transition-state theory on rev-vdW-DF2//r2SCAN+rVV10 run on bare W(110), triethylaluminium adsorbed on a full inhibitor layer of aniline (bound by aniline → C6H6N* + ½ H2; 2.0 per nm²), 1.48 nm² cell, gas at 10 Pa (remark: not checked against measurements; the inhibitors move aside, over an unknown barrier; with estimated vibrations) finished: log10 of the equilibrium fractional coverage by the intact molecule, ignoring reactions (250 °C) = 0.0
HSE06 (relaxed in HSE06) run on V_O in low-density a-InGaZnO₄ (5.24 g/cm³), averaged across sites, E_F at the CBM, relative to half the O₂ energy (remark: a learned potential made the glass; not checked against measurements) finished: formation energy (charge +2) = 3.94 eV, formation energy (charge 0) = 3.44 eV
scalar-relativistic PBE0 run on pair of neutral Br and Lu atoms in vacuum, CM-frame energies, classical scattering off the repulsive wall of the lowest electronic state found (remark: not checked against measurements) finished: momentum-transfer cross section (at 100 eV) = 4.93 Å², momentum-transfer cross section (at 300 eV) = 3.10 Å², momentum-transfer cross section (at 1000 eV) = 1.72 Å², momentum-transfer cross section (at 3000 eV) = 0.963 Å²
DFT (r2SCAN) run on β-Si3N4 in P63/m, interstitial H next to interstitial O, net spin 1 μB at charge -2 and 0 μB at charge -3, in a metastable form at charge -3 (remark: one charge is never the lowest (negative U); the pair isn't bound at some charges; one charge would lose its carrier to a band; from an extrapolated curve; such values missed their lab check) finished: relaxation energy (charge -3, from the geometry of charge -2) = 1.48 eV, Huang Rhys factor (charge -3, from the geometry of charge -2) = 27
scalar-relativistic CCSD(T) run on pair of neutral Mo and Ir atoms in vacuum, collision: head-on, energy: CM frame, electronic state: lowest found (remark: not checked against measurements) finished: distance of closest approach (at 300 eV) = 0.952 Å, distance of closest approach (at 1000 eV) = 0.723 Å, distance of closest approach (at 3000 eV) = 0.530 Å
DFT (LDA) run on superlattice of alternating (110) layers of perovskite SrTiO₃ and CaZrO₃, 1 and 1 cation planes in turn, stress-free, space group Ccc2, pseudocubic axes a ≤ b (remark: not checked against measurements; the cell is polar, so this may be a frozen ferroelectric's response; omits the quantum motion that keeps real SrTiO3 non-polar) finished: ionic polarization from formal charges = 27.4 μC/cm²
r2SCAN+rVV10 run on Ru(0001), with a quarter layer of O in hcp hollows (2×2), F atom (bonded to Ru of the surface) of adsorbed atomic F, coverage 0.99 per nm² finished: bond length F-Ru (to the surface) = 1.92 Å, height above the adsorbate-free surface's top heavy atom = 0.7 Å
DFT (r2SCAN) run on Si in Fd-3m, ordered alloy with Bi on 1 of 16 Si sites, neutral Si15Bi cell of symmetry F-43m, in shear on (111) along [11-2], other stresses relaxed finished: strain energy (at 42% shear strain) = 291.0 meV/atom, strain energy (at 44% shear strain) = 312.1 meV/atom, strain energy (at 45.5% shear strain) = 328.4 meV/atom, strain energy (at 46.4% shear strain) = 337.6 meV/atom, strain energy (at 47.2% shear strain) = 346.6 meV/atom, strain energy (at 49% shear strain) = 363.8 meV/atom
HSE06 (relaxed in HSE06) + transition-state theory with r2SCAN prefactors run on interstitial H in amorphous In-Ga-Zn oxide (In:Ga:Zn = 3:1:2) (remark: a learned potential made the glass; the activation energy is too high, to judge by measurements) finished: standard deviation over samples of the activation energy of the defect's diffusivity (charge +1, 100 to 400 °C) = 0.20 eV
optB88-vdW//rev-vdW-DF2 run on the reaction cyclo[C(CH3)(O)CHCHCHCH]* → (MeCp)* + O* on Rh(111) (remark: the same calculation in rev-vdW-DF2 missed its lab check) finished: activation barrier from the adsorbed reactant = 0.44 eV
rev-vdW-DF2 on r2SCAN+rVV10 geometries run on a-SiBCN containing 8 at.% H (Si₂₈B₂₄N₅₄C₈H₁₀ cell), reaction B-N + NH3 → B-NH2 + H-N of one molecule with one B-N bond, one bond selected for low product energy, r = 1.51 Å, CN(attacked B) = 3 N, CN(leaving N) = 1 B + 2 Si, angles to the bond at the leaving atom 96° and 105° (remark: barely checked against measurements; the glass is a bond-switching model; other bonds change too; this glass's gap and easiest reactions may be those of defects; probably about 0.2 eV too low, to judge by coupled cluster on molecules; the search may have missed a lower form) finished: transition-state energy (relative to the free gas and the empty glass) = 6.12 eV, activation barrier (from the molecule's lowest state beside the bond) = 6.76 eV
LDA on r2SCAN+rVV10 geometries run on a free-standing (10-10) film of 12 cation layers cut from α (corundum, R-3c) Al2O3, indexed on a 4.8 × 4.8 × 13.0 Å cell, with 6 HF taken up on each face per 62 Å² cell (remark: not checked against measurements) finished: surface energy (mean of both faces, relative to the crystal and free HF at 0 K) = -1.37 J/m2, energy relative to the bulk α (corundum, R-3c) phase and free HF at 0 K = -219.2 meV per cation, energy change from the bare film (per HF taken up, negative if favorable) = -2.540 eV
ωB97M-V/SMD//B3LYP-D4 with no outer waters run on aqueous [VCl6]⁻, octahedral, singlet finished: HOMO energy = -10.166 eV, LUMO energy (may be a diffuse state) = -3.070 eV, continuum solvation energy = -164.5 kJ/mol, dipole moment (about the center of mass) = 0.01 D
r2SCAN+rVV10 run on hexagonal wurtzite ZnO, film orientation (0001), biaxial strain -2%, switching path: uniform, via layered hexagonal finished: spontaneous polarization (half the charge switched along c) = 94.5 μC/cm², mean travel of the anions relative to the cations = 1.391 Å, effective charge of an anion over its travel = -1.95 e
hybrid DFT (HSE06) run on O-site N dopant in amorphous InGaZnO (In/Ga/Zn = 1/2/1), O site with Ga, Zn and In neighbors at 1.84, 1.92 and 2.10 Å in the pristine host, Fermi level at the CBM, relative to ½N₂ and ½O₂ (remark: a learned potential made the glass; not checked against measurements, and a related check on crystals missed; one site in one model) finished: formation energy (charge +1) = 6.08 eV
B2GP-PLYP-D3(BJ)//ωB97X-D3(BJ) run on the gas-phase dissociative ionization e⁻ + Ge(vinyl)4 → Ge(vinyl)3 + C2H3⁺ + 2 e⁻ (remark: not checked against measurements) finished: thermochemical threshold energy at 0 K = 12.27 eV
ωB97M-V/SMD//B3LYP-D4 run on the second transition state in the aqueous oxidation of the Si-Ge bond of Si(GeH3)2F-GeH3 (a cluster model of SiGe) by H2O2, 3 further explicit waters, etchant at 1 mol/L, multistep oxidation; at this point: Ge-O forms, Si-Ge breaks and O-O breaks finished: Si-Ge Wiberg bond order (bond to the leaving group) = 0.77, intrinsic atomic orbital charge on the central Si = 0.82 e, intrinsic atomic orbital charge on the leaving Ge = 0.22 e
hybrid DFT (HSE06) run on YAl₃N₄ in #8, substitutional Mg impurity at the Y site, ordered alloy, chemical potentials referenced to the elemental phases (remark: a hybrid suits this metal reservoir poorly; not checked against measurements) finished: formation energy with Fermi level in mid gap = 1.04 eV, most stable charge with Fermi level in mid gap = -1 e, formation energy with Fermi level at valence band top (charge +1) = 1.20 eV, formation energy with Fermi level at valence band top (charge 0) = 1.94 eV, formation energy with Fermi level at valence band top (charge -1) = 2.91 eV
PBEsol + non-self-consistent spin-orbit coupling on rescaled r2SCAN geometries run on Mo₂N in #141, free-standing 0.43 nm thick (100) film, number of atomic layers: 2, T: 300 K, transport axis: [010] (remark: not checked against measurements) finished: ballistic conductance per width = 6.16 G₀/nm, ballistic conductance per cross-sectional area = 1.13 ×10¹⁵ S/m², ratio to the bulk's ballistic conductance per area = 1.20, ratio to the bulk's conductivity (at the same constant relaxation time) = 1.02
PBEsol on HSE06 geometries run on HfO₂/SiO₂ gate stack on Si(001), O vacancy (charge 0; 0.9 Å into the amorphous SiO2 from the Si/SiO2 interface at the channel's lower face; nearest its centre are Si at 1.3 Å, Si at 1.4 Å and O at 2.3 Å) in a stack (remark: atoms' shifts narrowly missed their lab check; one small model of the interface) finished: initial-state Si 2p binding-energy shift caused by the defect (one atom 1.3 Å from the defect's centre) = -0.10 eV, initial-state Si 2p binding-energy shift caused by the defect (one atom 1.4 Å from the defect's centre) = -0.04 eV, initial-state O 1s binding-energy shift caused by the defect (one atom 2.3 Å from the defect's centre) = 0.11 eV, initial-state O 1s binding-energy shift caused by the defect (one atom 2.5 Å from the defect's centre) = 0.06 eV, initial-state O 1s binding-energy shift caused by the defect (one atom 2.6 Å from the defect's centre) = -0.04 eV, initial-state O 1s binding-energy shift caused by the defect (one atom 2.7 Å from the defect's centre) = 0.03 eV
a mean-field microkinetic model on optB88-vdW//rev-vdW-DF2 (worse than guessing on published processes) run on thermal atomic layer deposition of Al₃Ti from Ti(C₆H₆)₂, followed by AlCl₃ and then H₂, on the Al-terminated Al₃Ti(110) surface, doses: 10 Pa for 2 s then 100 Pa for 10 s then 100 Pa for 10 s, with 5 s purges (remark: this model missed its lab check; the model has no sink for the precursor's carbon, so any that stays limits growth; saturation is unsure, as dense layers rebuild the surface; etching, with solid C favoured; that may be false, as this functional puts deposition too far uphill; the amount may depend on the film's assumed reach) finished: net Al growth per cycle (400 °C) = -11 atoms/nm², net Ti growth per cycle (400 °C) = -3.8 atoms/nm²
r2SCAN+rVV10//rev-vdW-DF2 run on H* on O-precovered, Al/Ni-terminated NiAl(110) (8.5 O/nm²), simulation cell of 0.94 nm² in the surface plane (remark: the same calculation in rev-vdW-DF2 missed its lab check on clean surfaces) finished: formation energy (against H2(g)) = -0.11 eV, change in adsorption energy from the clean surface (positive if weaker) = 0.34 eV
ωB97X-D3(BJ) run on gas-phase reaction Ru(C2H5)Cp(CO)2 + Si(OH)(CH3)(OSiH3)2 → Ru(OSi(CH3)(OSiH3)2)Cp(CO)2 + C2H6, second reactant: a molecular model of a silanol beside a methyl; surface modeled: a low-k organosilicate finished: reaction entropy at 298 K and 1 bar = -55.0 J/(mol K), zero-point contribution to the reaction enthalpy = 0.3 kJ/mol
DFT (r2SCAN) run on wurtzite Al0.67Sc0.33N with Be on 18.8% of the cation sites and compensating vacancies on 6.25% of the N sites, stress-free, one quasi-random Al23Sc16Be9N45 cell, single domain (remark: the same calculation in r2SCAN+rVV10 missed its lab check) finished: piezoelectric constant d33 = 29.2 pm/V, piezoelectric constant d31 = -10.3 pm/V, piezoelectric constant d15 = -0.8 pm/V, piezoelectric constant d33,f of a clamped film (along c) = 15.41 pm/V
r2SCAN ΔSCF on r2SCAN+rVV10 geometries run on hydroxylated monoclinic HfO2(-111), with 2.3 terminal OH and 2.3 bridging OH per nm², P atom (in C4H10O3P; bonded to 3 O and C) of reacted BuPO3H2 (split into C4H10O3P (on Hf) and H (on O)), coverage 0.76 per nm² (remark: not checked against measurements; other products may be lower) finished: core-level P 2p3/2 binding-energy shift (relative to P bonded to 3 O and C in gaseous BuPO3H2) = -0.89 eV, initial-state part of the P 2p3/2 shift (relative to P bonded to 3 O and C in gaseous BuPO3H2) = 0.48 eV, final-state (screening) part of the P 2p3/2 shift (relative to P bonded to 3 O and C in gaseous BuPO3H2) = -1.37 eV
RPBE + a Boltzmann size-effect model run on A15 Mo3Sn in Pm-3n, averaged over orientations, single crystal with fully diffuse surfaces (remark: not checked against measurements; its bulk resistivity comes from a calculation that missed its lab check) finished: thin-film resistivity at 295 K (5 nm thick) = 29.3 μΩ cm, thin-film resistivity at 295 K (10 nm thick) = 24.4 μΩ cm, thin-film resistivity at 295 K (20 nm thick) = 21.9 μΩ cm, thin-film resistivity at 295 K (50 nm thick) = 20.6 μΩ cm
r2SCAN-D4//PBE0-D3(BJ) run on gas-phase reaction GeCl3(NHMe) → GeHCl3 + HN=CH2 (remark: not checked against measurements) finished: reaction enthalpy at 298 K = 135.2 kJ/mol
DD-r2SCAN run on CuAu-type InGaAs₂, vacant In site, μ_tot(q = -1) = 2 μB, μ_tot(q = -2) = 1 μB (remark: such barriers missed their lab check, and real ones can be far lower) finished: classical capture barrier from the configuration-coordinate curves (electron capture at charge -1) = 0.00 eV, Marcus capture barrier (electron capture at charge -1) = 0.00 eV, Marcus capture barrier (hole capture at charge -2) = 0.24 eV
HSE06-D3(BJ)//r2SCAN+rVV10 with a ωB97M-V cluster correction run on α-quartz SiO2(0001) with 9.7 geminal silanols per nm², etch step (*O)2SiF2 + CF2(g) → (*O)SiF2-CF2-*O (CF2 inserting into the Si-O back bond), 1.44 nm² cell (remark: not checked against measurements) finished: adsorption energy before reaction (negative if bound) = -0.44 eV, reaction energy (from the separated reactants to the product) = -0.06 eV
r2SCAN-D4//ωB97X-D3(BJ) run on TaF₅ + SiCl₂ → Ta(SiCl₂F)F₄ (insertion, gas phase) (remark: the same calculation in ωB97M-V missed its lab check on transition metals' reaction enthalpies) finished: reaction enthalpy at 298 K = -110.1 kJ/mol
RPBE//rev-vdW-DF2 run on TaNBr₂* dissociation to TaNBr* + Br* over ε-TaN(101̄1) with N termination (remark: this method puts whole depositions too far uphill) finished: reaction energy (each species adsorbed separately) = -0.14 eV
ωB97M(2)//PBE0-D3(BJ) run on gas-phase reaction GeMe3(NHtBu) → GeMe3(NH2) + Me2C=CH2 (remark: not checked against measurements) finished: activation enthalpy at 298 K (one step) = 278.2 kJ/mol